## dissociative ionization of gaseous BH2(CO) to BH2⁺ + CO + 2e⁻ by electron impact
B2GP-PLYP-D3(BJ)//ωB97X-D3(BJ) results
remark: not checked against measurements
thermochemical onset at 0 K: 10.41 eV

## B⁻ + F channel of DEA to gaseous BF
r2SCAN-D4//ωB97X-D3(BJ) results
remark: not checked against measurements
thermochemical onset at 0 K: 7.15 eV

## polar dissociation of an isolated SiH3I molecule to SiH2I⁺ and H⁻ by electron impact
ωB97M-V//ωB97X-D3(BJ) results
remark: not checked against measurements
thermochemical onset at 0 K: 10.63 eV

## the gas-phase dissociative electron attachment e⁻ + AlMe3(thf) → AlMe2(thf) + CH3⁻, thf: tetrahydrofuran
B2GP-PLYP-D3(BJ)//ωB97X-D3(BJ) results
remark: not checked against measurements
thermochemical onset at 0 K: 3.67 eV